DFT results

PtPdNi2 [R3m, rhombohedral]
functional: EAM (force field)
remark: without LO-TO splitting
highest zone-center phonon frequency: 278 cm-1

Sn2Ge5Si [P3m1], +3.38% shear strain between [11-20] and [1-100]
functional: DFT-PBEsol
mean distance to the nearest neighbour: 2.512 Å
shortest distance from Si to its first shell of neighbours: 2.480 Å
longest distance from Si to its first shell of neighbours: 2.588 Å

Ta2Ru2Ni3Si8 [R3m]
functional: DFT-PBEsol
volume: 14.6 Å³/atom

Sn3Se5S, sheet, +2% biaxial strain in its plane
functional: LAK
remark: doubtful
electron affinity: 5.26 eV